PET-MAD-S 1.6 (machine-learned potential) predicts that Al$_4$P$_2$AsSb [Cm] (constrained to the Ga$_4$P$_2$AsSb lattice) has a bulk elastic modulus of 70 GPa.
r2SCAN gives Au$_2$In [P6$_3$/mmc] a length of lattice vector a of 4.801 angstrom, a lattice parameter c of 5.751 angstrom, a calculated density of 14.72 g/cm3 and an average nearest-neighbor distance of 2.806 angstrom.